DFT results

DFT (r2SCAN) predicts that an O atom (bonded to 2 In and 2 Ga at 1.89 to 2.57 Å) in amorphous In-Ga oxide (In:Ga = 1:5) (defect-free, quenched sample 7) (remark: such values missed their lab check; a learned potential made the glass) has an electric quadrupole coupling constant C_Q of the O-17 nucleus of -4.95 MHz and an electric field gradient asymmetry parameter of 0.33.